{"formula": "AlSi3O3N3", "sg": "Amm2, no. 38", "xc": "r²SCAN", "shear modulus [GPa]": 78.1, "Young's modulus [GPa]": 195}
{"formula": "Cs2SiO2F2", "sg": "Pnma, no. 62", "case": "temperature: 300", "xc": "Boltzmann equation in r²SCAN", "mean width of the phonons, as a share of their frequency, at 300 K by the Boltzmann equation in r2SCAN [%]": 40.50}
{"formula": "GeTe2Se2S6O18F6", "sg": "P-1, no. 2", "xc": "r²SCAN+D4", "volume [Å³ per atom]": 17}
{"formula": "ReOsB4", "sg": "Pmma", "xc": "Meep, on r²SCAN", "contrast of the mask's dense lines [%]": 95.9, "mask's difference in best focus between two pitches [nm]": 4.8}
{"formula": "La4Al2O9", "sg": "P21/c", "xc": "HSE", "volume [Å³ per atom]": 16}
{"formula": "Sc3ZrRh4AsTe3", "sg": "P-43m, no. 215", "xc": "r²SCAN", "density [g/cm³]": 7.52, "energy above competing phases [meV/atom]": 47, "cohesive energy [eV/atom]": 5.23}
{"formula": "Ti4Ta2O13", "sg": "C2/c, no. 15", "xc": "HSE06, on the structure from r²SCANh, of the electrons alone, at long wavelengths", "refractive index in HSE06": 2.339, "birefringence in HSE06": 0.109}
{"formula": "Ag2InBSe4", "sg": "I-4, no. 82", "xc": "r²SCAN with the gap of HSE06, with independent particles", "film's extinction coefficient k at 248 nm": 1.27, "film's refractive index n at 248 nm": 2.81}